Crystal & Space group & Theory & Remark & Highest zone-center phonon [cm⁻¹] \\
\hline
ordered AlP0.5As0.375Sb0.125 & P3m1 & GFN1-xTB (tight binding) & without LO-TO splitting & 464 \\
Au3VTe4 & P-43m & PBEsol & without LO-TO splitting & 240 \\